When HfZrS4 (space group C2/m) (C2/m order with 67% unlike pairs) is calculated with hybrid DFT (HSE06) (remark: doubtful: it includes the strain energy of another functional's geometry), the relative energy vs. the C2/m ordering with 33% heteroatomic pairs is 0.296 meV/atom.